Computed values

Within rev-vdW-DF2, atomic fluorine adsorbed on ruthenium (0001) with NH preadsorbed at 9.8 per nm² (supercell area of 1.02 nm²) (remark: the layer rearranges into a higher form than its reference, and a lower one may exist) is found to have a net adsorbate charge (Bader partitioning of the electron density) of -0.68 e, a Δφ on adsorption of 0.38 eV and a highest harmonic wavenumber of the adsorbate of 394 cm⁻¹.

Within rev-vdW-DF2, a substitutional nickel impurity on a host site 0.7 Å below the stepped (211) face of rhodium (remark: this method missed its lab check on pure metals) is found to have a substitutional defect formation energy E$_f$ (μ_Ni from ferromagnetic bulk Ni, μ_Rh from bulk Rh) of 0.04 eV and an energy of segregation from the corresponding site 4.5 Å deep to this site (negative if favorable) of -0.18 eV.

Within HSE06, V_O(2H) in amorphous InGaZnO$_4$ obtained with a 3 K/ps quench (site average) (remark: a learned potential made the glass; not checked against measurements; in r2SCAN it would probably ionise first at some sites) is found to have a smallest activation energy for an elementary H jump between metal cations, charge state 0 of 0.76 eV, a smallest single-jump barrier from two H on metal atoms to one on a metal and one in an OH group in the 0 charge state of 1.34 eV and a H$_2$ formation barrier from two metal-bound H (lowest single hop, charge state 0) of 1.25 eV.

Within RPBE//rev-vdW-DF2, the Si-terminated (210) surface of TiSi (indexed with b < c < a) with a layer of adsorbed O atoms (supercell area of 0.97 nm²) (remark: not checked against measurements; the surface itself rearranges; at best metastable in rev-vdW-DF2; lies above a mixture of thinner and denser layers in rev-vdW-DF2; may be far too high, as forms that rebuild the surface were set aside) is found to have an adsorbate formation energy averaged over the layer, 17.4 nm⁻², with the chemical potential set by O$_2$(g) of -3.14 eV.

Within rev-vdW-DF2, the elementary step *HCl + *O → *OH + *Cl on the Ni-terminated (100) surface of δ-phase Ni$_2$Si (b < a < c setting) (remark: not checked against measurements) is found to have a ΔE$_{rxn}$ (species adsorbed separately) of -1.19 eV.

Within HSE06, interstitial O in alpha-quartz SiO2 (P3221) (charge -1, spin 1/2, about C1 symmetry, nucleus: O with 2 Si at 1.59 to 1.62 Å, 4.45 Å from the atom with the most spin) is found to have a smallest-magnitude principal value of the ¹⁷O hyperfine tensor of -6.04 MHz, a ¹⁷O A-tensor eigenvalue of intermediate magnitude of -6.11 MHz, a ¹⁷O principal hyperfine coupling constant (largest in magnitude) of -12.8 MHz and an A$_{iso}$^core(¹⁷O) of 1.49 MHz.

Within LAK on r2SCAN geometries, an O atom (bonded to 3 In and 1 Zn; 3.31 Å from the defect) at an O vacancy (charge 0; the missing O was bonded to 3 In and 1 Ga; nearest metals In at 1.7 Å, Ga at 1.7 Å, In at 2.6 Å, In at 2.8 Å and In at 3.5 Å) in amorphous mixed oxide of indium, gallium and zinc in the atomic proportions 3:1:1 (remark: such values missed their lab check; a learned potential made the glass) is found to have a ¹⁷O quadrupolar coupling constant C_Q of 2.47 MHz.

wurtzite-structure Al$_{0.67}$Sc$_{0.33}$N containing 8.33 at.% zinc and 8.33 at.% hafnium relative to total cations (no applied stress, one SQS realization with cell contents Al$_{24}$Sc$_{16}$Hf$_4$Zn$_4$N$_{48}$) was studied in r2SCAN+rVV10, where its longitudinal bulk acoustic wave velocity along the c axis, open circuit equals 7.32 km/s.

Within r2SCAN on HSE06 geometries, the vacancy–Ge complex (V$_{Ga}$–Ge$_{Ga}$) in wurtzite gallium(III) nitride (charge -1, spin 1/2, about Cs symmetry, nucleus: N with 3 Ga at 1.92 Å, with the most spin) is found to have a C$_Q$(¹⁴N) of 3.55 MHz and a N↑ − N↓ in the atom's Voronoi cell of 0.781 electrons.

A vacancy of Si next to interstitial H in zinc-blende SiGe (F-43m) (an ordered alloy, in its lowest form at each charge) was studied in DD-r2SCAN (remark: not checked against measurements), where its lowest principal value of the elastic dipole tensor for q = +1, E$_F$ = E$_{VBM}$ (positive = expansive) equals -5.9 eV, its middle principal elastic dipole moment at charge +1, Fermi level at VBM (sign convention: positive expands the crystal) equals -5.9 eV and its maximum eigenvalue of the elastic dipole tensor P$_{ij}$ for q = +1 and E$_F$ = E$_{VBM}$ (positive = expansive) equals 7.9 eV.

Within HSE06 on r2SCAN geometries, 3C-SiC (space group F-43m) doped with 1.8×10²¹ cm⁻³ As occupying 3.7% of the Si sites (periodic dopants in charge state q = 0, undoped lattice parameters from r2SCAN, w/o SOC) (remark: not checked against measurements) is found to have a change in VBM energy due to doping, with the host atom cores as reference of -0.061 eV, a remaining spectral weight at the top of the valence band of 99 %, a fraction of the valence band edge state on arsenic of 0.7 %, a shift of the conduction band minimum on doping, referenced to the host atomic cores of -0.129 eV, a conduction-band-edge spectral weight after doping of 100 % and a fraction of the conduction band edge state on arsenic of 4.3 %.

Within r2SCAN+rVV10, wurtzite Al$_{0.67}$Sc$_{0.33}$N:Si with 12.5% cation-site substitution and 4.17% of cation sites vacant for charge compensation (no applied stress, one SQS realization with cell contents Al$_{24}$Sc$_{16}$Si$_6$N$_{48}$) is found to have a volumetric mass density of 3.363 g/cc, an effective IR-active phonon frequency for E ⊥ c of 600 cm⁻¹ and an effective polar phonon frequency along c of 502 cm⁻¹.

Al occupying Ni sites at a symmetric tilt boundary in CsCl-type NiAl (Σ = 5, boundary plane (210), tilt axis [001]) (segregant areal density 1.36 nm^-2) was studied in PBEsol + Landauer transport (remark: the same calculation in r2SCAN missed its lab check on pure metals' clean boundaries; may not be converged), where its segregation-induced change in GB specific resistance equals 0.066 fΩ m², its RA equals 0.849 fΩ m², its average reflection probability R equals 46.5 % and its G/A (Landauer) equals 0.5473 ×10¹⁵ S/m².

Within transition-state theory on r2SCAN+rVV10, the reaction Si-O + H2O → Si-OH + H-O of one molecule with one Si-O bond in amorphous Si$_{44}$O$_{66}$ cell representing SiOₓ at x = 1.5 (one bond picked for low TS energy, r = 1.64 Å, attacked Si coordination: 3 O + 1 Si, leaving O coordination: 2 Si, angle at leaving atom: 141°) (remark: not checked against measurements; the glass is a bond-switching model; no tunnelling or back reaction) is found to have a lg A at 25 °C (prefactor A in s⁻¹, incl. ZPVE contribution) of 13.3, a log₁₀ k (k in s⁻¹, from the reactant complex, 400 °C) of 5.7, a log₁₀ of the pseudo-first-order rate constant per bond in s⁻¹, in equilibrium with gas at 1 bar and 400 °C of 1.8, a lg A at 400 °C (prefactor A in s⁻¹, incl. ZPVE contribution) of 12.3, a log₁₀ k (k in s⁻¹, from the reactant complex, 900 °C) of 8.2 and a log₁₀ of the pseudo-first-order rate constant per bond in s⁻¹, in equilibrium with gas at 1 bar and 900 °C of 3.3.

The reaction AsH3(g) → AsH2* + H* (dissociative adsorption; AsH2 goes to the Ga atom and H to the P atom) at two bonded surface atoms (bare Ga and bare P) on clean In0.5Ga0.5P(110) (1.36 nm² cell) was studied in ωB97M-V//r2SCAN+rVV10 (remark: r2SCAN+rVV10 missed its lab check on barriers; one random arrangement of the alloy), where its activation energy from the adsorbed state equals 1.37 eV, its TS energy vs. separated reactants equals 0.72 eV and its ΔE‡_rev equals 1.70 eV.

gaseous Nb(NtBu)(NEt2)2 (name: (tert-butylimido)bis(diethylamido)niobium) was studied in binary-encounter-Bethe (BEB) theory on Hartree-Fock orbitals with an ωB97M-V threshold (remark: not checked against measurements; Hartree-Fock's electronic state may differ from DFT's), where its electron collisional ionisation rate coefficient in a Maxwellian plasma with kT_e = 2 eV equals 1.7e-15 m³/s, its electron collisional ionisation rate coefficient in a Maxwellian plasma with kT_e = 3 eV equals 1e-14 m³/s, its electron collisional ionisation rate coefficient in a Maxwellian plasma with kT_e = 5 eV equals 5.8e-14 m³/s and its electron collisional ionisation rate coefficient in a Maxwellian plasma with kT_e = 10 eV equals 2.9e-13 m³/s.

Within HSE06-D3(BJ)//r2SCAN+rVV10, the reaction O-H* + PCl3 → O-PCl2* + HCl on amorphous Si$_2$N$_2$O (1.7 NH$_2$/nm², 3.4 OH/nm², 3.4 NH/nm²) (surface cell area 1.18 nm²) (remark: not checked against measurements; its edge-sharing tetrahedra may be unusually reactive; one patch of a glass that a learned potential made; the slab has a lower form) is found to have a ΔE$_{rxn}$ (separated reactants → separated products) of -0.48 eV and a ΔE, separated reactants → separated products, annealed surface of -0.59 eV.

the reaction CHCCHCHCHC* → CCHCHCHC* + CH* on Ru/Si-terminated CsCl-type RuSi(110) was studied in harmonic transition-state theory on r2SCAN+rVV10//rev-vdW-DF2 (remark: the same calculation in rev-vdW-DF2 missed its lab check on barriers; the barrier may be too low, as DFT didn't follow the whole path), where its lg(k$_{fwd}$/s⁻¹) at 200 °C equals -2.9, its lg(k$_{fwd}$/s⁻¹) at 300 °C equals -0.1, its lg(k$_{fwd}$/s⁻¹) at 400 °C equals 1.9 and its log10 of the reverse rate constant in s⁻¹ at 300 °C, per site at unit coverages equals 4.2.

Within ωB97M-V//ωB97X-D3(BJ), gaseous ZrF2(NMe2)2 (name: bis(dimethylamido)difluorozirconium) (remark: not checked against measurements; the ion is at best metastable; a dipole-bound anion wouldn't show in this basis) is found to have an EA_ad of -0.02 eV.

Within r2SCAN, a Si dangling bond back-bonded to three Si atoms near the interface of a Si(001)/SiO$_2$/La-doped HfO$_2$ stack (0.7 Å into the Si from interface 1, the upper (001) face of Si against SiO2, Fermi level at the VBM of Si, against H2 molecules) (remark: one site in one model; not checked against measurements) is found to have a defect formation energy from the H-passivated site, charge state +1 of 1.14 eV, a defect formation energy from the H-passivated site, charge state 0 of 1.02 eV and a defect formation energy from the H-passivated site, charge state -1 of 1.64 eV.

Within r2SCAN+rVV10 on rescaled r2SCAN geometries, O diffusing interstitially in hexagonal zirconium (P6$_3$/mmc) (remark: the same calculation in r2SCAN missed its lab check on diffusivities) is found to have a 3D migration energy barrier E$_m$ without zero-point correction of 2.09 eV and an activation energy for three-dimensional migration including r2SCAN zero-point energy of 2.08 eV.

polar orthorhombic (Pca21) Hf0.5Zr0.5O2 with Nb on 12.5% of the cation sites and compensating vacancies on 3.12% of the cation sites (stress-free, one quasi-random Zr14Hf13Nb4O64 cell) was studied in LDA (remark: not checked against measurements), where its unit-cell parameter a equals 5.191 Å, its lattice parameter b equals 4.969 Å and its lattice constant c equals 5.003 Å.

O migration by the interstitial mechanism in Ti5Si3 (P63/mcm) (in the fastest direction, along [001]) was studied in PBEsol + harmonic transition-state theory on rescaled r2SCAN geometries and vibrations (remark: not checked against measurements), where its base-10 logarithm of the diffusivity D (m²/s) at 100 °C equals -41.7, its base-10 logarithm of the diffusivity D (m²/s) at 400 °C equals -26.0, its base-10 logarithm of the diffusivity D (m²/s) at 800 °C equals -18.7, its diffusion activation energy Q (from the slope of the Arrhenius plot at 400 °C) equals 2.61 eV and its log₁₀[D₀/(m² s⁻¹)] at 400 °C equals -6.5.

gaseous GeFBr (name: bromofluorogermylene) was studied in PBE0-D3(BJ)//ωB97X-D3(BJ), where its vertical ionization energy equals 10.45 eV.